Crystal & Functional & Remark & Reaction energy (each species adsorbed separately) [eV] \\
\hline
Ru(CH$_{2}$CHCH$_{2}$)$_{2}$* + O* -> Ru(CH$_{2}$CHCH$_{2}$)* + CH$_{2}$CHCH$_{2}$O* on Ru (0001) & rev-vdW-DF2 & this method puts whole depositions too far uphill & 0.84 \\